Calculations on an In atom (bonded to 5 O; 3.81 Å from the defect) at an O vacancy holding two H (charge +2; as one H on metal and a hydroxyl; the missing O was bonded to 2 In and 1 Ga; nearest metals Ga at 1.8 Å, In at 2.3 Å, In at 2.4 Å, Ga at 3.2 Å and In at 3.4 Å) in a-InGaZnO₄ at a low density of 5.24 g/cm³ with LAK on r2SCAN geometries (remark: such values missed their lab check, which had only other elements; a learned potential made the glass) yield a ¹¹⁵In C_Q of 224 MHz.
Calculations on butanal adsorbed on amorphous SiO2 with 4.1 Si-CH3 per nm² (coverage 0.69 per nm², reacted: C5H11O (with CH3 from the surface, on Si)) with HSE06-D3//r2SCAN+rVV10 (remark: not checked against measurements; one small patch, and a learned potential made the glass; other products may be lower) yield an energy of reactive adsorption from the gas phase, negative for exothermic adsorption of -1.99 eV.